DFT results

AM05 run on In4Al4N2As5P [Cm, No. 8] (remark: doubtful: it includes the strain energy of another functional's geometry) finished: formation energy referenced to the Amm2 phases of In2Al2NAs3 and In2Al2NP3 = 3.361 meV/atom